compound; symmetry; system; method; remark; result
Ge-I; -; V_Ge–V_Ge center, most stable geometry for each charge state; HSE06; the spin is unsure; "change in charged-state formation energy at EF = VBM, q = -2, hydrostatic ΔV/V = -1.5% -216 meV; change in charged-state formation energy at EF = VBM, q = -2, hydrostatic ΔV/V = +1.5% 175 meV; strain-induced change in formation energy of the defect in charge state -2 with the Fermi level at the valence band maximum, most favourable orientation, (001) biaxial strain of -2% -681 meV; strain-induced change in formation energy of the defect in charge state -2 with the Fermi level at the valence band maximum, most favourable orientation, (001) biaxial strain of +2% -148 meV; formation enthalpy change of the defect in charge state -2 with uniaxial loading along [110] to -1% strain, preferred orientation, Fermi energy at the valence-band edge -264 meV; formation enthalpy change of the defect in charge state -2 with uniaxial loading along [110] to +1% strain, preferred orientation, Fermi energy at the valence-band edge -42 meV"
NiSi(010) (clean surface, Pnma indexing, b = shortest axis); -; "C atom (bonded to 2 H, N and C; C-N 1.47 Å, C-C 1.52 Å; one of 2 alike) of intact adsorbed SiH2(NEt2)2, surface coverage 0.44 nm⁻²"; PBEsol ΔSCF on r²SCAN+rVV10 geometries; "not checked against measurements; the thin slab distorts; the surface is metastable, as it has a lower form; a charge-transfer final state, so the main line may lie higher"; core-level C 1s binding-energy shift (relative to C bonded to 2 H, N and C in gaseous SiH2(NEt2)2, after adding the adsorbate-free surface's work function) -0.29 eV
reaction CO* → C* + O* on Si/Ti-terminated C54-TiSi2(131) (axes a < b < c); -; -; harmonic transition-state theory on r²SCAN+rVV10//rev-vdW-DF2; the same calculation in rev-vdW-DF2 missed its lab check on barriers; "log10 kf(200 °C) in s⁻¹ 1.8; log10 kf(300 °C) in s⁻¹ 3.7; log10 kf(400 °C) in s⁻¹ 5.1; log10 of the fraction of gas-phase collisions with the surface that lead to reaction at 300 °C 0.0"
SiH2I2 adsorbed on Si-terminated MnP-type RhSi(011) (axes b < a < c) precovered with 15.2 F per nm²; -; 1.58 nm² cell; r²SCAN+rVV10//rev-vdW-DF2; "the same calculation in rev-vdW-DF2 missed its lab check on clean surfaces; the surface itself rearranges; the layer rearranges into a lower form than its reference; an adsorbed state may be short-lived; it may split as it lands; the layer has a lower arrangement that the search missed; may include a further rebuilding of the surface; the layer is metastable; it binds differently on the clean surface"; change in adsorption energy relative to the clean surface (positive = weaker binding) 0.42 eV
amorphous In-Zn-O with In:Zn = 1:1; -; "Zn atom (bonded to 4 O; 3.29 Å from the defect) at interstitial H (charge +1; as a hydroxyl; nearest metals Zn at 2.5 Å, Zn at 2.5 Å, Zn at 2.5 Å, In at 2.7 Å and In at 2.8 Å)"; r²SCAN; "not checked against measurements; a learned potential made the glass; includes a lasting rearrangement of the glass; without the cell's charged background, about 0.2 eV higher per unit of positive charge; with the core hole its sign may differ"; "initial-state ΔBE(Zn 1s) vs. the Zn mean in the defect-free film 0.22 eV; initial-state zinc 1s core-electron binding energy minus that of the same atom without the defect 0.12 eV"
Zn_Ta in a-Cu₅₀Ta₅₀; -; averaged over the different sites; RPBE on r²SCAN geometries; "not checked against measurements; a learned potential made the glass; only 2 sites gave a value"; substitution energy relative to bulk Zn and bulk Ta 0.27 eV
O₂/fluorinated MgO(111), 13.1 nm⁻² bridging F; -; molecularly adsorbed at 1.09 per nm²; rev-vdW-DF2//r²SCAN+rVV10; not checked against measurements; adsorption energy, negative when adsorption is favourable -0.07 eV
β-ZrF₄(-111) surface; -; top Zr atom (originally bonded to 6 F) carrying 1 H (the surface has 1 F fewer), cell area 1.80 nm²; r²SCAN+rVV10; -; "Zr Bader charge 2.81 e; outward atomic displacement of Zr -0.03 Å; shortest Zr–surface bond length 1.99 Å; no. of Zr-surface bonds left 4"
missing O atom near the interface of amorphous La₂O₃ with amorphous SiO₂; -; 5.9 Å into the amorphous SiO2 from interface 1, total charge 0, reaction: Si-Si + H2O → Si-OH + H-Si; r²SCAN + transition-state theory with a kT/h prefactor; "one path at one site in one model; not checked against measurements"; "order of magnitude, log10(k/s⁻¹), of the forward rate with zero-point vibrational energy correction at 125 °C 0.7; order of magnitude, log10(k/s⁻¹), of the forward rate with zero-point vibrational energy correction at 400 °C 5.9; log10 k_−1 (k_−1 in s⁻¹, reverse step, ZPE-corrected) at 125 °C -15.9; log10 k_−1 (k_−1 in s⁻¹, reverse step, ZPE-corrected) at 400 °C -3.9"
Zr in place of one Ru atom 0.8 Å below the stepped Ru(10-15) surface; -; -; r²SCAN+rVV10 on rescaled rev-vdW-DF2 geometries; the same calculation in rev-vdW-DF2 missed its lab check on pure metals; "substitution energy of Zr for Ru relative to bulk Zr and bulk Ru -1.90 eV; segregation energy ΔE_seg referenced to a like site 3.9 Å beneath the surface (negative values favour this site) -1.25 eV"
2H-MoSe2; P63/mmc; Pt on Mo's site; HSE06; a charge may not be stable; lowest stable charge state q -2 e
gaseous Al(CH3)BrCl; -; -; ωB97X-D3(BJ); -; μ_tot 2.08 D